First-principles data

AgNi2GaF8 (Cmmm); r²SCAN+U and HSE06; highest LO frequency of the IR-active modes 598 cm^-1
C2H6KN4O4P (Fdd2, no. 43); r²SCAN and r²SCAN+rVV10; highest LO frequency of the IR-active modes 3572 cm^-1
LaYS3 (Pnma, no. 62); r²SCAN; highest LO frequency of the IR-active modes 333 cm^-1
Ca2CuF6 (Cmce, no. 64); r²SCAN and HSE06; highest LO frequency of the IR-active modes 568 cm^-1
Na2Cu5Si4O14 (P-1); PBEsol+U; highest LO frequency of the IR-active modes 1048 cm^-1
Pr3Si2S8Br (C2/c); r²SCAN; highest LO frequency of the IR-active modes 577 cm^-1
AgP3O8 (C2/m, no. 12); r²SCAN (remark: has imaginary modes); highest LO frequency of the IR-active modes 1310 cm^-1
Na2Co(SeO4)2·2H2O (P-1); r²SCAN+U and HSE06; highest LO frequency of the IR-active modes 3471 cm^-1
KPrSiSe4 (P21); r²SCAN and r²SCAN+rVV10; highest LO frequency of the IR-active modes 474 cm^-1
RbScCr2O8 (P-3m1, no. 164); r²SCAN (remark: has imaginary modes); highest LO frequency of the IR-active modes 1045 cm^-1
LaScTeO6 (P-31c, no. 163); r²SCAN; highest LO frequency of the IR-active modes 726 cm^-1
FeRuTe4 (P2/m, no. 10); r²SCAN; highest LO frequency of the IR-active modes 293 cm^-1
tetragonal KSbF6 (P4_2/mcm, no. 132); r²SCAN (remark: has imaginary modes); highest LO frequency of the IR-active modes 687 cm^-1
K2SrP4O12 (I-4, no. 82); r²SCAN; highest LO frequency of the IR-active modes 1329 cm^-1
Mg3CdO4 (Pmn21); r²SCAN; highest LO frequency of the IR-active modes 679 cm^-1
Ba2AuP (Fm-3m, no. 225); r²SCAN and r²SCAN+rVV10; highest LO frequency of the IR-active modes 213 cm^-1
rhombohedral YOCl; r²SCAN and r²SCAN+rVV10; highest LO frequency of the IR-active modes 580 cm^-1
MgCdSe2 (R3m); r²SCAN and r²SCAN+rVV10; highest LO frequency of the IR-active modes 322 cm^-1
La15GdO24 (C2, no. 5); r²SCAN and HSE06; highest LO frequency of the IR-active modes 555 cm^-1
CaCu2O4 (I4_1/a, no. 88); r²SCAN; highest LO frequency of the IR-active modes 691 cm^-1
AlGeP (P3m1, no. 156); r²SCAN; highest LO frequency of the IR-active modes 473 cm^-1
Tl2O (R-3m, no. 166); r²SCAN and r²SCAN+rVV10; highest LO frequency of the IR-active modes 389 cm^-1
Sc2Te3 (C2/m, no. 12); r²SCAN and r²SCAN+rVV10; highest LO frequency of the IR-active modes 267 cm^-1
ordered Mg0.5Zn0.5S (Pmn2_1, no. 31); r²SCAN; highest LO frequency of the IR-active modes 416 cm^-1